Simulation summary

amorphous SiO$_2$ with 4.1 OH groups/nm², C atom (in a molecule with no bond to the surface; bonded to 3 H and N) of intact adsorbed HNEtMe, θ = 0.69 nm⁻² by r2SCAN on r2SCAN+rVV10 geometries (remark: one small patch, and a learned potential made the glass; the surface is metastable, as it has a lower form; at best metastable, as a reacted form is lower) → ground-state QTAIM charge of C 0.38 e, Bader atomic charge q(C) in the core-hole final state, hole charge counted -0.79 e, Bader electron gain ΔN of the adsorbate in response to core ionization (overestimates the transferred charge) 0.08
4H-SiC in P63mc, C on Si's site next to vanadium (V, which isn't a vacancy) on Si's site, 4H polytype, charge +1, on the Si site with 4 C at 1.88 to 1.89 Å and the Si site with 4 C at 1.89 to 1.90 Å, atom: C with 4 C at 1.66 to 1.67 Å, part of the defect by r²SCAN → C Bader charge q (ground state) 0.10 e
Ru(0001), with a full layer of H in fcc hollows, C atom (in a molecule with no bond to the surface; bonded to 2 H and 2 C; one of 4 alike) of intact adsorbed HexSH, coverage 0.99 per nm² by r2SCAN on r2SCAN+rVV10 geometries → ground-state QTAIM charge of C 0.07 e, difference between the highest and lowest initial-state C 1s shifts of like atoms 0.32 eV
hydroxylated α-Al2O3(0001), with 15.3 bridging OH per nm², C atom (in C4H10AlO4; bonded to H, O and 2 C) of the adsorbed product of the step O-AlMe(OiPr)* + O3 → O-Al(OiPr)(OOOMe)* (earlier: AlMe2(OiPr) monomer binds at O-H and loses Me as CH4), coverage 0.73 per nm² by r2SCAN on r2SCAN+rVV10 geometries (remark: the product may have lower forms) → ground-state QTAIM charge of C 0.59 e, Bader atomic charge q(C) in the core-hole final state, hole charge counted -0.51 e, Bader electron gain ΔN of the adsorbate in response to core ionization (overestimates the transferred charge) 0.09
clean (001) face of HfO$_2$ in the monoclinic phase, C atom (bonded to 2 H and C, and to O of the surface) of intact adsorbed C2H4, θ = 0.95 nm⁻² by r2SCAN on r2SCAN+rVV10 geometries (remark: the surface is metastable, as it has a lower form; a bond of the surface opens) → ground-state QTAIM charge of C 0.46 e, Bader atomic charge q(C) in the core-hole final state, hole charge counted -0.56 e, Bader electron gain ΔN of the adsorbate in response to core ionization (overestimates the transferred charge) 0.65
bare β-Si$_3$N$_4$ (0001) surface, C atom (bonded to 3 H and Pt; C-Pt 2.03 Å; one of 2 alike) of intact adsorbed Pt(MeCp)Me3, θ = 0.67 nm⁻² by r2SCAN on r2SCAN+rVV10 geometries (remark: the surface is metastable, as it has a lower form; partly dissociated, with a bond stretched by over 18%; at best metastable, as a reacted form is lower) → ground-state QTAIM charge of C -0.11 e, Bader atomic charge q(C) in the core-hole final state, hole charge counted -1.05 e, Bader electron gain ΔN of the adsorbate in response to core ionization (overestimates the transferred charge) 0.16, difference between the highest and lowest initial-state C 1s shifts of like atoms 0.36 eV
bare cubic TaN(100), distorted, C atom (bonded to 3 H and C) of intact adsorbed BuSH, coverage 0.65 per nm² by r2SCAN on r2SCAN+rVV10 geometries (remark: the thin slab distorts; the surface is metastable, as it has a lower form) → ground-state QTAIM charge of C -0.04 e
Cu(111) (clean surface), C atom (bonded to 3 H and C; 2.8 Å above the adsorbate-free surface's top heavy atom) of intact adsorbed dicobalt hexacarbonyl tert-butylacetylene, θ = 0.67 nm⁻² by r2SCAN on r2SCAN+rVV10 geometries (remark: partly dissociated, with a bond stretched by over 18%) → ground-state QTAIM charge of C 0.00 e, Bader atomic charge q(C) in the core-hole final state, hole charge counted -1.09 e, Bader electron gain ΔN of the adsorbate in response to core ionization (overestimates the transferred charge) 0.58
hydroxylated anatase TiO$_2$(001) surface (4.7 terminal OH/nm²), C atom (in C4H12NSi; bonded to 2 H, N and C; one of 2 alike) of the adsorbed product of the step O-H* + SiH2(NEt2)2 → O-SiH2(NEt2)* + HNEt2, θ = 0.78 nm⁻² by r2SCAN on r2SCAN+rVV10 geometries (remark: the real surface's full reconstruction is left out; the product may have lower forms) → ground-state QTAIM charge of C 0.43 e, Bader atomic charge q(C) in the core-hole final state, hole charge counted -0.72 e, Bader electron gain ΔN of the adsorbate in response to core ionization (overestimates the transferred charge) 0.08
F-covered AlN(0001) (3 F per 4 topmost Al), C atom (bonded to 3 H and C) of intact adsorbed EtSH, θ = 1.00 nm⁻² by r2SCAN on r2SCAN+rVV10 geometries (remark: the slab has an unscreened polarization field; a bond of the surface opens) → ground-state QTAIM charge of C -0.23 e, Bader atomic charge q(C) in the core-hole final state, hole charge counted -1.20 e, Bader electron gain ΔN of the adsorbate in response to core ionization (overestimates the transferred charge) 0.17
h-BN in P6$_3$/mmc, complex formed by C at the B position and O at the N position, at the measured lattice, charge 0, atom: C with 2 N at 1.40 Å, part of the defect by r²SCAN → C Bader charge q (ground state) 0.87 e
Rh(111) (clean surface), C atom (in a molecule with no bond to the surface; bonded to 2 H, C and Ga; one of 3 alike) of intact adsorbed GaEt3, θ = 1.01 nm⁻² by r2SCAN on r2SCAN+rVV10 geometries (remark: at best metastable, as a reacted form is lower; a charge-transfer final state, so the main line may lie higher) → Bader atomic charge q(C) in the core-hole final state, hole charge counted -1.22 e, Bader electron gain ΔN of the adsorbate in response to core ionization (overestimates the transferred charge) 0.46